Computed values

At the DFT-LDA level, ScRh2Sn (P4/mmm) shows a near-Fermi-level density of states (DOS, window half-width ≈ 0.4 eV) of 0.580 states/eV per atom.
At the mBEEF level, Ge substituting for Si in Fe6AlSi (P4/mmm) (1 in 4) shows a near-Fermi-level density of states (DOS, window half-width ≈ 0.4 eV) of 0.480 states/eV per atom, an electron spin polarization in an energy window around EF of -22.57 %, a net spin magnetic moment per cell of 56.6 Bohr magnetons and a maximum site-projected spin moment of 2.507 Bohr magnetons.
According to r2SCAN meta-GGA, Ni2Si3 (P63/mmc) has a near-Fermi-level density of states (DOS, window half-width ≈ 0.4 eV) of 0.264 states/eV per atom.
According to r2SCAN+SOC, F substituting for O (3-fold site) in SrCu2O3 (Cmmm) (16.7% F) has a near-Fermi-level density of states (DOS, window half-width ≈ 0.4 eV) of 0.305 states/eV per atom.
According to HSE12s, rock salt indium monotelluride has a near-Fermi-level density of states (DOS, window half-width ≈ 0.4 eV) of 0.401 states/eV per atom.
According to GFN1-xTB (tight binding), As(S) (site 6 of 7) in Mo3S7SeTi (Pm) (1 out of 28) has a near-Fermi-level density of states (DOS, window half-width ≈ 0.4 eV) of 0.449 states/eV per atom.
According to rev-vdW-DF2, MgCuIn4 (I4/mcm) has a near-Fermi-level density of states (DOS, window half-width ≈ 0.4 eV) of 0.309 states/eV per atom.
According to rSCAN, Mo(V) (8-fold site) in V5W4 (I4/mmm) (1 out of 15) has a near-Fermi-level density of states (DOS, window half-width ≈ 0.4 eV) of 0.961 states/eV per atom.
At the HSE06 hybrid DFT level, Vac(Au)^{0} in AuSr2 (I4/mcm) (24-atom host supercell) shows a near-Fermi-level density of states (DOS, window half-width ≈ 0.4 eV) of 0.661 states/eV per atom.
At the optB88-vdW level, a neutral Se vacancy (next to 3 Ag, 1 As and 2 Sn) in Ag2SnAsSe4 (P1) (32-atom cell) shows a near-Fermi-level density of states (DOS, window half-width ≈ 0.4 eV) of 0.287 states/eV per atom.
According to HSE06 hybrid DFT, Vac(Rh)^{0} in PdRh2Sb (I4/mmm) (32-atom host supercell) has a near-Fermi-level density of states (DOS, window half-width ≈ 0.4 eV) of 0.575 states/eV per atom.
At the r2SCAN+rVV10 level, Ta(Hf)^{0} (site 2 of 2) in Hf3Se8Ta (P-3m1) (36-atom host supercell) shows a near-Fermi-level density of states (DOS, window half-width ≈ 0.4 eV) of 0.318 states/eV per atom.
At the DFT (PBEsol) level, B3Mo3Ni (Cmcm) shows a near-Fermi-level density of states (DOS, window half-width ≈ 0.4 eV) of 0.386 states/eV per atom.
At the BEEF-vdW level, Si(Ge) in CoGeTi (Pnma) (1 out of 8) shows a near-Fermi-level density of states (DOS, window half-width ≈ 0.4 eV) of 0.812 states/eV per atom.
According to rMS-RPBEl, Pb substituting for In (site 2 of 2) in Pt4Pd5In4 (P-1) (1 in 8) has a near-Fermi-level density of states (DOS, window half-width ≈ 0.4 eV) of 0.465 states/eV per atom.
At the HISS level, Ti4WCo3 (P4/mmm) shows a near-Fermi-level density of states (DOS, window half-width ≈ 0.4 eV) of 0.562 states/eV per atom.